Calculated properties

Calculations on a Ga atom (with a share of the trapped electrons; neighbours O at 1.89, 1.91 and 1.93 Å; nearest metal Zn at 2.43 Å; 4.11 Å from the defect) at interstitial H (charge -1; as a hydroxyl; nearest metals In at 2.6 Å, Zn at 2.8 Å, In at 2.8 Å, In at 2.9 Å and In at 3.0 Å) in amorphous In-Ga-Zn oxide (In:Ga:Zn = 3:1:1) with HSE06 on r2SCAN geometries (remark: such values missed their lab check; a learned potential made the glass; it may ionize in a larger cell; metals trap two of the electrons, and in HSE06 such forms are almost never as stable as charge +1; includes a lasting rearrangement of the glass) yield a quadrupole coupling C_Q of ⁷¹Ga of -22.4 MHz and a field-gradient asymmetry η of 0.42.

With r2SCAN ΔSCF on r2SCAN+rVV10 geometries, we obtain for an N atom (in C8H24N4Ta; bonded to 2 C and Ta) of the adsorbed product of the step Ta(NMe2)5 → Ta(NMe2)4* + NMe2* on clean (0001) surface of ruthenium (coverage = 0.99/nm2) (remark: not checked against measurements; the product may have lower forms) an initial-state part of the N 1s shift (relative to N bonded to 2 C and Ta in gaseous Ta(NMe2)5, a mean over 5 such atoms, after adding the adsorbate-free surface's work function) of 2.04 eV.

Calculations on substitutional B on the Ge site (B_{Ge}) in quartz-type GeO₂ (N↑ − N↓ equivalent to 1 μB at q = 0 and 0 μB at q = -1) with DFT-r2SCAN (remark: this method missed its lab check) yield a transition level above valence band (0/-1) of 1.15 eV and a transition level below conduction band (0/-1) of 3.06 eV.

With PBEsol on r2SCAN geometries, we obtain for Li_Ir substitutional defect in amorphous Ir₄₅Ta₅₅ (site-averaged) (remark: not checked against measurements; a learned potential made the glass; only 2 sites gave a value; sites were chosen for an easy hop of the host's atom) a binding energy to a neighbouring Ir vacancy (positive if they attract) of -0.24 eV.

Calculations on aqueous [InI2(H2O)4]⁺ (distorted octahedral, singlet) with ωB97M-V/SMD//B3LYP-D4 with no outer waters yield a lowest Wiberg bond order from In to I of 0.83, a highest Wiberg bond order from In to I of 0.84, a lowest Wiberg bond order from In to water of 0.25 and a highest Wiberg bond order from In to water of 0.26.

Calculations on a surface Cu atom (bonded to 9 Cu, and to Cl of the adsorbate; level with the adsorbate-free surface's top heavy atom; one of 3 alike) beside reacted WO2Cl2 (split into ClO2W (on Cu) and Cl (on Cu)) on clean (111) surface of copper (coverage = 1.14/nm2) with RPBE ΔSCF on r2SCAN+rVV10 geometries (remark: its lab check passed, but had no case like this; other products may be lower) yield a core-level Cu 2p3/2 binding energy (from the Fermi level, calibrated to one measured line) of 932.60 eV and a core-level Cu 2p3/2 binding-energy shift (relative to the substrate's own line) of -0.21 eV.

With r2SCAN+rVV10, we obtain for the band of the bend of OH bonded to Si (2 modes per cell) at the reacting site after the step O-H* + Si(nPr)Cl3 → O-Si(nPr)Cl2* + HCl on α-cristobalite SiO₂(101) slab bearing 4.9 single silanols (≡Si-OH) per square nanometer of surface (in-plane cell area of 1.6 nm²) (remark: not checked against measurements; the product may have lower forms; less sure, as it couples to atoms that were held) an infrared intensity (per cell, field normal to the surface) of 150 km/mol.

With binary-encounter-Bethe (BEB) theory on G0W0 levels//ωB97X-D3(BJ), we obtain for gaseous IrCl(OH) (name: chloro(hydroxo)iridium) (remark: not checked against measurements) a total electron-impact ionization cross section at 10 eV of 0.0351 Å², a total electron-impact ionization cross section at 12 eV of 0.493 Å², a total electron-impact ionization cross section at 15 eV of 2.02 Å², a total electron-impact ionization cross section at 20 eV of 4.68 Å², a total electron-impact ionization cross section at 30 eV of 8.15 Å² and a total electron-impact ionization cross section at 50 eV of 10.9 Å².